Simulation summary

Calculations on Ag2 Ge1 S2 Se2 Sr1 in P1 (-1% biaxial strain in the (010) plane) with r2SCAN meta-GGA yield a strain energy of 0.924 meV atom⁻¹ and a mean in-plane stress σ_∥ (positive = tensile) of -0.584 GPa.
With r2SCAN meta-GGA, we obtain for Be1 Cd1 Se3 Zn1 in Imm2 (-3.6% uniaxial strain along [010]) a strain energy of 7.854 meV atom⁻¹ and a stress along the uniaxial loading direction (positive for tension) of -3.056 GPa.
Calculations on fcc Fe in Fm-3m (-1.5% uniaxial strain along [110]) with MEAM (force field) yield a strain energy of -13.52 meV atom⁻¹ and a stress along the uniaxial loading direction (positive for tension) of 1.984 GPa.
With SCAN+rVV10, we obtain for As2 Te1 in P-3m1 (-0.75% uniaxial strain along [1-100]) a strain energy of 0.409 meV atom⁻¹ and a stress along the uniaxial loading direction (positive for tension) of -0.678 GPa.
Calculations on Li1 P2 Pd2 Sm1 in P-3m1 (+2.4% uniaxial strain along [1-100], other dimensions held) with CHGNet 0.3.0 (machine-learned potential) yield a strain energy of 4.522 meV atom⁻¹ and a stress along the uniaxial loading direction (positive for tension) of 3.561 GPa.
With PET-OMat-S (machine-learned potential), we obtain for Y5Ti3N8 in R-3m (-1.6% uniaxial strain along [1-100]) a strain energy of 3.136 meV atom⁻¹ and a stress along the uniaxial loading direction (positive for tension) of -4.996 GPa.
With PET-OMat-S (machine-learned potential), we obtain for Co1 Fe14 Mn1 in Cmmm (+1% uniaxial strain along [100]) a strain energy of 0.553 meV atom⁻¹ and a stress along the uniaxial loading direction (positive for tension) of 1.520 GPa.
Calculations on Cd2Hg2Zn4SeS7 in Pm (+1.5% shear strain between [010] and [001]) with Stillinger-Weber (force field) yield a strain energy of 0.399 meV atom⁻¹ and a shearing stress (τ) of 0.366 GPa.
With r2SCAN meta-GGA, we obtain for M-Nb2O5 (+1% uniaxial strain along [110]) a strain energy of 1.218 meV atom⁻¹ and a stress along the uniaxial loading direction (positive for tension) of 2.663 GPa.
Calculations on β-MgMoO4 (-1.5% biaxial strain in the (001) plane) with r2SCAN meta-GGA yield a strain energy of 3.867 meV atom⁻¹ and a mean in-plane stress σ_∥ (positive = tensile) of -2.831 GPa.
Calculations on Ag3 Pt4 Sn1 in I4/mmm (-2.4% biaxial strain in the (110) plane) with SG4 yield a strain energy of 15.47 meV atom⁻¹ and a mean in-plane stress σ_∥ (positive = tensile) of -6.327 GPa.
Calculations on Hf4 S5 Se5 Ti1 in P3m1 (+1% biaxial strain in the (0001) plane) with rVV10 yield a strain energy of 2.057 meV atom⁻¹ and a mean in-plane stress σ_∥ (positive = tensile) of 1.379 GPa.
With PET-OMat-S (machine-learned potential), we obtain for Sr3Mg2P4 in C2/m (-1% biaxial strain in the (100) plane) a strain energy of 1.710 meV atom⁻¹ and a mean in-plane stress σ_∥ (positive = tensile) of -1.119 GPa.
Calculations on Mo1 N1 Ta1 in P4/nmm (+2% uniaxial strain along [001]) with PET-OMAD-S (machine-learned potential) yield a strain energy of 6.884 meV atom⁻¹ and a stress along the uniaxial loading direction (positive for tension) of 8.812 GPa.
Calculations on Hg1 S2 Te3 Zn4 in R3m (-0.5% biaxial strain in the (0001) plane) with GGA-PBEsol yield a strain energy of 0.460 meV atom⁻¹ and a mean in-plane stress σ_∥ (positive = tensile) of -0.485 GPa.
Calculations on ordered AlP0.5As0.5 in Pmn21 (+2.4% uniaxial strain along [010]) with MACE-MPA-0 (machine-learned potential) yield a strain energy of 4.186 meV atom⁻¹ and a stress along the uniaxial loading direction (positive for tension) of 2.584 GPa.